Computed values

We ran r2SCAN meta-GGA on Co2RuGeSi2 (space group P4mm) and found that its ΔH_f is -0.27 eV atom⁻¹.
We ran rSCAN on GaB2NAs2 (space group P3m1) and found that its ΔH_f is -0.27 eV atom⁻¹.
We ran DFT (PBEsol) on LaPd4Zn2 (space group I4/mmm) and found that its ΔH_f is -0.62 eV atom⁻¹.
We ran r2SCAN meta-GGA on GaBAsSb (space group Pmm2) and found that its ΔH_f is 0.10 eV atom⁻¹.
We ran SevenNet-0 (machine-learned potential) on Zn2Mg6N (space group P4/mmm) and found that its ΔH_f is -0.19 eV atom⁻¹.
We ran r2SCAN+rVV10 on CeOHI (space group R-3m) (remark: doubtful: it includes the strain energy of another functional's geometry) and found that its ΔH_f is -2.13 eV atom⁻¹.
We ran DFT (PBEsol) on Cd2HgS2Se (space group Imm2) and found that its ΔH_f is -0.46 eV atom⁻¹.
We ran r2SCAN+rVV10 on PbB2SO2F2 (space group Cm) and found that its ΔH_f is -2.19 eV atom⁻¹.
We ran DFT (PBEsol) on InGa3P3Sb (space group Pm) and found that its ΔH_f is -0.21 eV atom⁻¹.
We ran RPA@r2SCAN on ScNi2Al (space group P4/mmm) and found that its ΔH_f is -0.51 eV atom⁻¹.
We ran PET-OMAD-S (machine-learned potential) on Ga2CuAu4Y (space group P4/mmm) and found that its ΔH_f is -0.35 eV atom⁻¹.
We ran PET-MAD-S 1.6 (machine-learned potential) on InAlS2 (space group C2/c) and found that its ΔH_f is -0.98 eV atom⁻¹.
We ran SevenNet-l3i5 (machine-learned potential) on In2Al2N3P (space group P3m1) and found that its ΔH_f is -0.46 eV atom⁻¹.
When HgZnTe2 (space group Pmc21) is calculated with r2SCAN meta-GGA, the ΔH_f is -0.37 eV atom⁻¹.
When Ag3CaGe (space group P4mm) is calculated with r2SCAN+D3(BJ)-ATM, the ΔH_f is -0.18 eV atom⁻¹.
We ran DFT (PBEsol) on CsK3Pb4O6 (space group R3) and found that its ΔH_f is -1.27 eV atom⁻¹.
When Ni5GeAs (space group P4/mmm) is calculated with LAK, the ΔH_f is -0.17 eV atom⁻¹.
We ran LAK on ordered SiSe0.5S1.5 (space group C2) (remark: doubtful: it includes the strain energy of another functional's geometry) and found that its ΔH_f is -0.69 eV atom⁻¹.
We ran HSE06 hybrid DFT on Mg5OSe4 (space group I-4m2) and found that its ΔH_f is -1.58 eV atom⁻¹.
When ordered Mg0.375Zn0.625O (space group P3m1) is calculated with DFT (PBEsol), the ΔH_f is -1.92 eV atom⁻¹.
When Ga2Ir (space group Immm) is calculated with r2SCAN-L, the ΔH_f is -0.34 eV atom⁻¹.
When Ra2Mg4Se5S (space group C2) is calculated with DFT (PBEsol), the ΔH_f is -1.50 eV atom⁻¹.
We ran r2SCAN meta-GGA on HgZn3STe3 (space group Amm2) and found that its ΔH_f is -0.51 eV atom⁻¹.
When AlNb5 (space group Cmmm) is calculated with HSE06 hybrid DFT, the ΔH_f is -0.15 eV atom⁻¹.